First-principles data

gaseous SiH2ClI, name: chloroiodosilane
functional: B2GP-PLYP-D3(BJ)//ωB97X-D3(BJ)
remark: not checked against measurements
electron affinity E(optimized neutral) − E(optimized anion): 0.73 eV
vertical detachment energy (VDE) of the anion: 2.46 eV

bare Co(0001), reaction [C2H3O2]* + HfCl4 → Cl* + [C2H3O2]HfCl3* at a full inhibitor layer of acetic acid (bound by AcOH → C2H3O2* + ½ H2; 6.8 per nm²), 1.47 nm² cell
functional: rev-vdW-DF2//r2SCAN+rVV10
remark: not checked against measurements; the top may be a constrained point on the way into the layer
transition-state level, with the zero of energy at the separated reactants: -0.49 eV

low-density a-InGaZnO4 (ρ = 5.24 g/cm³), O atom (bonded to 1 In, 1 Ga and 2 Zn; 3.94 Å from the defect) at interstitial H (charge -1; as H on metal; nearest metals Zn at 1.6 Å, Zn at 1.7 Å, Ga at 2.7 Å, Zn at 3.1 Å and In at 3.1 Å)
functional: LAK on r2SCAN geometries
remark: such values missed their lab check; a learned potential made the glass; usually not the lowest form at this charge
¹⁷O NMR quadrupolar coupling parameter C_Q: 2.17 MHz

N_O in amorphous In-Ga-Zn-O (In:Ga:Zn = 3:2:1), at an O site originally bonded to Ga at 1.97 Å, In at 2.12 Å, In at 2.19 Å, In at 2.22 Å
functional: HSE
remark: a learned potential made the glass; not checked against measurements, and a related check on crystals missed; one site in one model
O vacancy filling energy relative to ½N2 (q = 0 empty, q = -1 filled, E_F at the CBM, negative if exothermic): 0.44 eV
O vacancy filling energy relative to ½N2 (q = +2 empty, q = -1 filled, E_F at the CBM, negative if exothermic): 0.60 eV

diamond cubic Si (Fd-3m), Al on Si's site next to In on Si's site, charge -1, spin 1/2, about C3v symmetry, nucleus: In with 3 Si at 2.52 Å and 1 Al at 2.71 Å, part of the defect, 2.71 Å from the atom with the most spin
functional: DD-PBE0 on HSE06 geometries
remark: the isotropic part lacks core polarization
A_iso(¹¹⁵In): 30.2 MHz
anisotropic ¹¹⁵In hyperfine interaction constant b (A∥ = a + 2b): 133 MHz

rock salt Al0.75Sc0.25N with Si on 18.8% of the cation sites and compensating vacancies on 6.25% of the cation sites, stress-free, one quasi-random Al24Sc12Si9N48 cell
functional: r²SCAN
remark: not checked against measurements
lattice constant a: 4.167 angstrom

dissociation of adsorbed Si3H8 into adsorbed SiH3SiH2SiH2 and H on Mo/Si-terminated tetragonal MoSi2(110)
functional: harmonic transition-state theory on RPBE//rev-vdW-DF2
remark: an adsorbate has partly split; it probably has a faster way to split
log₁₀ of the forward rate constant k_f (s⁻¹) at 200 °C: 4.2
log₁₀ of the forward rate constant k_f (s⁻¹) at 300 °C: 5.8
log₁₀ of the forward rate constant k_f (s⁻¹) at 400 °C: 7.0

m-HfO2(-111), clean surface, reaction Hf(acac)2* + Hacac(g) → Hf(acac)3* + H* (on O) at a top Hf atom (originally bonded to 6 O), 1.31 nm² cell
functional: r2SCAN+rVV10
remark: not checked against measurements; a state may be metastable; crowded by its periodic images; the last uptake includes an O atom's return to its site
ΔE of ligand uptake: -0.32 eV

RuCpEt(CO)2 adsorbed on bare monoclinic WO3(001), coverage 0.92 per nm², intact
functional: rev-vdW-DF2//r2SCAN+rVV10
remark: not checked against measurements
adsorption energy, defined as E(adsorbate/surface) − E(surface) − E(free adsorbate): -0.82 eV

gaseous Al(SiH3)2, name: bis(silyl)aluminium
functional: ωB97M-V without VV10//ωB97X-D3(BJ)
remark: not checked against measurements
α_iso (static, electronic): 16.5 Å3

surface reaction CH3CH2C(ads) → CH3CHC(ads) + H(ads) on C49-TiSi2(021) with Si termination (lattice parameters a < c < b)
functional: RPBE//rev-vdW-DF2
intrinsic activation energy of the surface step, from the adsorbed reactant: 1.23 eV

β-Si3N4(10-10) slab capped with 4.5 NH2/nm² and 4.5 NH/nm², etch step (*N)3Si(NH2) + HCl(g) → (*N)3SiCl + NH3(g) (HCl replacing NH2), 1.32 nm² cell
functional: r2SCAN+rVV10
outward dipole difference per cell, μ_final − μ_initial, between the surfaces after and before the step, with any gaseous product desorbed: -0.24 e Å

the aqueous oxidation of the Ge-H bond of GeH(SiH3)F-H (a cluster model of SiGe) by HO2⁻, 3 further explicit waters, etchant at 1 mol/L, multistep oxidation
functional: ωB97M-V/C-PCM//B3LYP-D4
remark: this method missed its lab check
reactant-complex free energy at 25 °C, referenced to the free reactants: 26.2 kJ/mol
ΔG(INT) vs. separated reactants (adduct, 25 °C): -25.2 kJ/mol
Gibbs energy ΔG of the post-reactive complex relative to the reactants at infinite separation (25 °C): -385.7 kJ/mol

monoclinic Ga2O3, rhenium incorporated on the gallium sublattice, in its lowest form at each charge
functional: r²SCAN
remark: the supercell may bias an open shell's anisotropy; not checked against measurements
formation energy shift per percent of tensile biaxial (001) strain, q = +2, at E_F = E_V: -54 meV/%
slope of defect formation energy vs. tensile strain, uniaxial stress along [100], charge +2, Fermi level at the valence band edge: 17 meV/%

reaction CoCl* + H* → Co* + HCl* on Si-terminated CoSi2(111) precovered with 8.1 Cl per nm², 1.12 nm² cell
functional: r2SCAN+rVV10//rev-vdW-DF2
remark: the same calculation in rev-vdW-DF2 missed its lab check on clean surfaces' barriers; the layer rearranges into a higher form than its reference, and a lower one may exist; only an estimate, as no saddle converged
transition-state energy relative to that on the clean surface, both referenced to the gas phase: 2.75 eV

low-density amorphous SiO2, reaction Si-O + H2O → Si-OH + H-O of one molecule with one Si-O bond, at one 1.61 Å bond picked as typical, with the attacked Si bonded to 4 O, and the leaving O to 2 Si at an angle of 146° to the bond, before the molecule comes
functional: r2SCAN+rVV10
remark: the glass is a bond-switching model
atoms-in-molecules (AIM) charge on the Si undergoing attack: 3.26 e
q_Bader(leaving O): -1.64 e

MoF4 adsorbed on Mo/N-terminated β-Mo2N(001)
functional: detailed balance with unit sticking on RPBE//rev-vdW-DF2
remark: the same calculation in rev-vdW-DF2 missed its lab check on binding energies
log10 of the thermal desorption rate constant k_des in s⁻¹ at 200 °C: -18.0
log10 of the thermal desorption rate constant k_des in s⁻¹ at 300 °C: -11.4
log10 of the thermal desorption rate constant k_des in s⁻¹ at 400 °C: -6.8

clean (110) facet of Mo, reaction C2H3O* → CH3* + CO* at a full inhibitor layer of acetic acid (bound by AcOH → C2H3O* + O* + ½ H2; 3.9 per nm²), 1.54 nm² cell
functional: transition-state theory on optB88-vdW//r2SCAN+rVV10
remark: r2SCAN+rVV10 missed its lab check on layers' densities and losses; the products may lie far above their lowest places
log10(k_−1/s⁻¹) for the reverse step at 250 °C: 9.8

orthorhombic Ta3N5, oxygen incorporated on the nitrogen sublattice, on the 8f site with 3 Ta neighbours at a mean 2.01 Å
functional: HSE06 + a hydrogenic model with r2SCAN's band mass
remark: this method missed its lab check
transition level ε(1+/0) measured from the VBM: 2.27 eV
transition level ε(1+/0) measured down from the CBM: 0.00 eV

isolated neutral Be–La atom pair, lowest electronic state found, relative to the separate atoms
functional: scalar-relativistic LDA
remark: not checked against measurements
energy relative to the separated atoms at R = 1.5 Å: 5.511 eV
energy relative to the separated atoms at R = 1.6 Å: 3.552 eV
energy relative to the separated atoms at R = 1.8 Å: 1.259 eV
energy relative to the separated atoms at R = 2 Å: -0.238 eV
energy relative to the separated atoms at R = 2.2 Å: -1.046 eV
energy relative to the separated atoms at R = 2.4 Å: -1.365 eV

fluorosilicate glass (SiOF) with 7% F (modelled as Si36F8O68), reaction Si-F + HCl → Si-Cl + HF of one molecule with one Si-F bond, at one 1.58 Å bond picked as typical, with the attacked Si bonded to F at 1.58, O at 1.60, O at 1.60 and O at 1.62 Å, and the leaving F to 1 Si
functional: r2SCAN on r2SCAN+rVV10 geometries
remark: the same calculation in r2SCAN+rVV10 missed its lab check on reaction energies; the glass is a bond-switching model
reaction energy (relative to the gas-phase molecule and pristine glass, by-product in the gas phase, negative if exothermic): 0.79 eV

gaseous TiCpCl3, name: trichloro(cyclopentadienyl)titanium
functional: binary-encounter-Bethe (BEB) theory on Hartree-Fock orbitals with an ωB97M-V threshold
remark: not checked against measurements; Hartree-Fock's electronic state may differ from DFT's
peak value of the total electron ionisation cross-section Q_ion: 22.0 Å²
position of the maximum in the electron ionisation cross-section: 74 eV

Zn at the (10-12)[1-210] symmetric tilt grain boundary in hcp Ru, substituting for Ru 1.3 Å from the boundary plane, one solute atom per 0.69 nm²
functional: r²SCAN
remark: this method missed its lab check
solute binding energy relative to a substitutional site in bulk Ru, negative if bound: -0.31 eV

monolayer α-In2Se3 (tetrahedral side up) atop monolayer α-In2Se3 (tetrahedral side down) in the AbBcA BaCcB arrangement, sites lettered from the bottom, anions in capitals
functional: HSE06 on r2SCAN+rVV10 geometries
remark: not checked against measurements; a layer's own planes slip at some shifts, so it may keep its form only by symmetry
valence band maximum at 0.30 of the way from Γ to M relative to the upper vacuum level: -5.498 eV
layer-projected weight of the valence band maximum (VBM) on layer 1 from the bottom: 54 %
layer-projected weight of the valence band maximum (VBM) on layer 2 from the bottom: 46 %
Γ-point CB edge position vs. top vacuum level: -4.128 eV
proportion of the conduction-band-edge state localised in layer 1 from the bottom: 49 %
proportion of the conduction-band-edge state localised in layer 2 from the bottom: 51 %